Simulation summary

## Al5 Co2 Ir1 Ni2 [R3m, rhombohedral]
PET-OMat-S (machine-learned potential) results
elastic constant C44: 50.61 GPa
Poisson's ratio (Hill average): 0.348
longitudinal speed of sound in a polycrystal: 5.712 km/s
transverse speed of sound in a polycrystal: 2.759 km/s
elastic Debye temperature: 399.6 K

## aluminium monoxide [Imm2, orthorhombic], -3% biaxial strain in the (010) plane
r²SCAN results
remark: doubtful
mean electron effective mass: 0.63 m_e

## Os4FeGa5 [P4/mmm], +0.8% biaxial strain in the (110) plane
r²SCAN results
net magnetic moment: 0.22 μB/atom

## P3 Sc7 [P63mc, hexagonal]
r²SCAN results
volume: 19.8 Å³/atom

## Ca1 Ni1 O2 [P4/mmm, tetragonal]
optB88-vdW results
net magnetic moment: 0.10 μB/atom

## V3FeAl2C2 [P3m1], +1% biaxial strain in the (0001) plane
PET-OMat-S (machine-learned potential) results
energy relative to the unstrained cell: 2.337 meV/atom
mean in-plane stress, positive in tension: 3.146 GPa

## Ca1 Pb1 Sn4 [Immm, orthorhombic]
r²SCAN results
density of states within about 0.2 eV of the Fermi level: 0.457 states/eV per atom

## Al2 As3 Ga4 Sb3 [P3m1, trigonal], +1.5% biaxial strain in the (0001) plane
r²SCAN results
strain normal to the (0001) plane: -0.646 %

## 4H-zinc sulphide, +0.5% biaxial strain in the (11-20) plane
G0W0+BSE results
reflectance at 589 nm: 19.20 %
refractive index at 589 nm: 2.560
experimental value: unstrained ZnS (phase not stated): refractive index 2.36 (Ag-activated scintillator)

## Bi1 K1 Sn1 [P63mc, hexagonal]
GGA-PBEsol results
elastic constant C44: 12.48 GPa
Poisson's ratio (Hill average): 0.260
longitudinal speed of sound in a polycrystal: 2.635 km/s
transverse speed of sound in a polycrystal: 1.501 km/s
elastic Debye temperature: 148.0 K

## hafnium germanate [Cmmm, orthorhombic]
r²SCAN results
formation energy: -2.71 eV/atom

## NaSrGeNbO6 [F-43m], on the lattice of NaSrSnNbO6
HSE results
computed smallest direct gap: 3.941 eV